- AlGaPt2Sr2 (space group C2/c, No. 15), neutral native Al interstitial, 24-atom cell: PBEsol largest displacement of a host atom 0.546 Å
- RuLa2SrO6 (space group R-3, No. 148), neutral Li interstitial defect, 30-atom cell: HSE06 largest displacement of a host atom 0.689 Å